formula & symmetry & method & average electron effective mass [m_0] \\
\hline
monoclinic CdSr2O2Cl2 & C2/m, No. 12 & r²SCAN & 0.46 \\